Computed values

Hf4NiAl in No. 124 by DFT-HSE06 → density of states within about 0.4 eV of the Fermi level 0.884 states/eV per atom
HfPtS4 in No. 12 by PET-MAD-S 1.6+D3(BJ) (machine-learned potential) (remark: without LO-TO splitting) → highest zone-center phonon frequency 344 cm⁻¹
YZr3Cu2 in No. 99 by r²SCAN+D3(BJ) → calculated band gap 0.00 eV
MgMn2F6 in No. 148, (10-11)-oriented surface, film 9.2 angstroms in thickness by DFT-r2SCAN → net magnetic moment 1.11 μB per atom
WNi2 in No. 191, (10-10)-oriented surface, film 3.5 angstroms in thickness by BEEF-vdW → surface energy 2.70 J/m²
Sr2IrNiO6 in I4/m, (100) surface, 10.9 Å film by vdW-DF2 → work function 5.47 eV
Mg2ZnN2 in I4/mmm, (110) surface, 8.8 Å film by DFT (LDA) (remark: doubtful: the cell isn't fully relaxed) → surface energy 0.84 J/m²
Ta2MoPd in P4/mmm, (110) surface, 11.4 Å film by r²SCAN-L (remark: doubtful) → density of states within about 0.2 eV of the Fermi level 0.746 states/eV per atom
Cs2TlSb in Imm2, (100) surface, 6.9 Å film by DFT-PBEsol → surface energy 0.29 J/m²
ordered Sn0.5Ge0.5S0.25Se1.75 in No. 6, neutral interstitial H atom, 24-atom supercell, elemental reference states by r²SCAN+rVV10 (remark: doubtful: it includes the strain energy of another functional's geometry) → formation energy 0.14 eV
Mg6TiO8 in No. 225 by ωB97X → calculated widest gap near the Fermi level 10.59 eV, calculated gap between filled and empty levels 10.59 eV
Co3PtAl4 in No. 229 by RPA@PBEsol (remark: doubtful: it includes the strain energy of another functional's geometry) → formation energy -0.58 eV per atom
MgCdZn4S6 in No. 156, neutral S vacancy (site 1 of 6), 36-atom supercell, elemental reference states by r²SCAN+D3(BJ)-ATM → formation energy 4.29 eV
Zr2Pd3NiAl2 in No. 156, (11-20)-oriented surface, film 8.4 angstroms in thickness by DFT-HSE06 → work function 4.27 eV
Pt3Ni5 in Cmmm, neutral O interstitial, 32-atom cell by r²SCAN+rVV10 (remark: doubtful) → net spin moment of the cell 22.44 μB
LiBaAlF6 in No. 149, (11-20)-oriented surface, film 5.1 angstroms in thickness by DFT-PBEsol → ionization potential 8.08 eV
VS in No. 187, neutral interstitial H atom, 36-site supercell, μ_S at the S-rich limit by r²SCAN-L (remark: doubtful: it includes the strain energy of another functional's geometry) → formation energy 0.51 eV
Ca3Ir2Si4 in No. 12, neutral Ir-on-Ca antisite defect (15-fold site), cell size N_atoms = 27 by r²SCAN+SOC → density of states within about 0.4 eV of the Fermi level 0.370 states/eV per atom
In2AlBAs4 in Amm2 by MACE-MPA-0 (machine-learned potential) → volume 23.9 Å³ per atom
Fe8Sn in I4/mmm by PET-OMat-S (machine-learned potential) → formation energy 0.12 eV per atom
Ba3Mg4La in P4/mmm, (110) surface, 11.7 Å film by DFT-r2SCAN → surface energy 0.51 J/m²
Cu2MnSiS4 in No. 31, neutral Si-on-Cu antisite defect, cell size N_atoms = 32 by r²SCAN50 → calculated widest gap near the Fermi level 4.275 eV, calculated gap between filled and empty levels 4.275 eV, net spin moment of the cell 19 μB, largest spin moment on one atom 4.592 μB
HfTaNb2C4 in No. 160, (11-20)-oriented surface, film 4.8 angstroms in thickness by DFT-r2SCAN → density of states within about 0.2 eV of the Fermi level 0.494 states/eV per atom
TaRhZn2 in No. 99, neutral Zn-on-Rh antisite defect, cell size N_atoms = 32 by r²SCAN+D3(BJ) → density of states within about 0.4 eV of the Fermi level 0.445 states/eV per atom